MgHg₅SeTe₅ (#8), Tl dopant on a Hg site (site 4 of 5), x_Tl = 20%
functional: DFT-HSE06
theoretical gap between filled and empty levels: 0.000 eV

Mn₂Co₃Si (#65), (010) facet, 6.0 Å thick film
functional: DFT-HSE06
net moment: 1.9 μB/atom